polar orthorhombic hafnium oxide [No. 29], Sr_{Hf}-Si_{Hf}, lowest-energy structure taken separately for each charge by DFT-r2SCAN (remark: not checked against measurements) → lowest diagonal component of the elastic dipole tensor in its principal axes, for charge state -2 and a Fermi level at the valence band edge (positive if it swells the crystal) 0.0 eV, intermediate principal value of the force dipole tensor (elastic dipole, positive for dilation of the crystal) in the -2 charge state, EF at the valence band top 19.5 eV, elastic dipole tensor, max. principal value (q = -2, EF at VBM, > 0 for expansion) 26.2 eV
bixbyite yttrium oxide, Si_{Y}-F_{O}, lowest-energy structure taken separately for each charge by DFT-r2SCAN (remark: not checked against measurements) → lowest diagonal component of the elastic dipole tensor in its principal axes, for charge state +2 and a Fermi level at the valence band edge (positive if it swells the crystal) -12.8 eV, intermediate principal value of the force dipole tensor (elastic dipole, positive for dilation of the crystal) in the +2 charge state, EF at the valence band top -11.0 eV, elastic dipole tensor, max. principal value (q = +2, EF at VBM, > 0 for expansion) -8.0 eV
zircon-type ZrSiO4, P_{Si}-La_{Zr}, lowest-energy structure taken separately for each charge by DFT-HSE06 (remark: not checked against measurements) → lowest eigenvalue of the elastic dipole tensor in charge state 0 (positive for lattice expansion) 18.6 eV, middle principal value of the elastic dipole tensor Pij at q = 0 (positive = expands the crystal) 22.6 eV, largest eigenvalue of the defect force-dipole tensor at charge 0 (positive when the defect expands the lattice) 23.1 eV
WC-type tantalum nitride, V_{Ta}-Re_{Ta}, in the lowest-energy configuration along its migration path by RPBE (remark: a rival form or path lies close; not checked against measurements) → lowest principal elastic dipole moment (positive sign: defect expands the lattice) -23.3 eV, middle principal value of the elastic dipole tensor Pij (positive = expands the crystal) -9.6 eV, elastic dipole tensor, max. principal value (> 0 for expansion) -6.3 eV
rutile germanium dioxide [No. 136], Ti_{i}, in the lowest-energy configuration along its migration path by DFT-PBEsol (remark: not checked against measurements) → lowest diagonal component of the elastic dipole tensor in its principal axes, for charge state +2 and a Fermi level at the valence band edge (positive if it swells the crystal) 29.9 eV, intermediate principal value of the force dipole tensor (elastic dipole, positive for dilation of the crystal) in the +2 charge state, EF at the valence band top 42.2 eV, elastic dipole tensor, max. principal value (q = +2, EF at VBM, > 0 for expansion) 42.7 eV
AlN (aluminum nitride), O_{N}-Be_{Al}, lowest-energy structure taken separately for each charge by DD-r2SCAN (remark: not checked against measurements) → lowest eigenvalue of the elastic dipole tensor in charge state 0 (positive for lattice expansion) -7.7 eV, middle principal value of the elastic dipole tensor Pij at q = 0 (positive = expands the crystal) -7.6 eV, largest eigenvalue of the defect force-dipole tensor at charge 0 (positive when the defect expands the lattice) -0.9 eV
α-quartz silica, Mg_{Si}-C_{Si}, lowest-energy structure taken separately for each charge by DFT-HSE06 (remark: not checked against measurements) → lowest diagonal component of the elastic dipole tensor in its principal axes, for charge state -2 and a Fermi level at the valence band edge (positive if it swells the crystal) -6.0 eV, intermediate principal value of the force dipole tensor (elastic dipole, positive for dilation of the crystal) in the -2 charge state, EF at the valence band top -3.4 eV, elastic dipole tensor, max. principal value (q = -2, EF at VBM, > 0 for expansion) 4.1 eV
GaN (gallium nitride), Mn_{Ga}-Li_{Ga}, lowest-energy structure taken separately for each charge by DD-r2SCAN (remark: not checked against measurements) → lowest diagonal component of the elastic dipole tensor in its principal axes, for charge state -2 and a Fermi level at the valence band edge (positive if it swells the crystal) 1.6 eV, intermediate principal value of the force dipole tensor (elastic dipole, positive for dilation of the crystal) in the -2 charge state, EF at the valence band top 4.9 eV, elastic dipole tensor, max. principal value (q = -2, EF at VBM, > 0 for expansion) 7.6 eV
sinoite (disilicon dinitride oxide), F_{O}-Al_{Si}, lowest-energy structure taken separately for each charge by DD-r2SCAN (remark: not checked against measurements) → lowest eigenvalue of the elastic dipole tensor in charge state 0 (positive for lattice expansion) 2.9 eV, middle principal value of the elastic dipole tensor Pij at q = 0 (positive = expands the crystal) 6.5 eV, largest eigenvalue of the defect force-dipole tensor at charge 0 (positive when the defect expands the lattice) 7.5 eV
B2 RuAl [Pm-3m], S on Ru's site by DFT-r2SCAN (remark: not checked against measurements) → lowest principal elastic dipole moment (positive sign: defect expands the lattice) 5.8 eV, middle principal value of the elastic dipole tensor Pij (positive = expands the crystal) 5.8 eV, elastic dipole tensor, max. principal value (> 0 for expansion) 10.3 eV
Ag (silver), V_{Ag}-Zn_{Ag}, in the lowest-energy configuration along its migration path by RPBE (remark: a rival form or path lies close; the same calculation in PBEsol missed its lab check) → lowest principal elastic dipole moment (positive sign: defect expands the lattice) -4.1 eV, middle principal value of the elastic dipole tensor Pij (positive = expands the crystal) -3.7 eV, elastic dipole tensor, max. principal value (> 0 for expansion) -3.7 eV
beta-gallium oxide, Li_{i}-Fe_{Ga}, lowest-energy structure taken separately for each charge by DD-r2SCAN (remark: the supercell may bias an open shell's anisotropy; not checked against measurements) → lowest diagonal component of the elastic dipole tensor in its principal axes, for charge state +1 and a Fermi level at the valence band edge (positive if it swells the crystal) 3.9 eV, intermediate principal value of the force dipole tensor (elastic dipole, positive for dilation of the crystal) in the +1 charge state, EF at the valence band top 7.4 eV, elastic dipole tensor, max. principal value (q = +1, EF at VBM, > 0 for expansion) 14.1 eV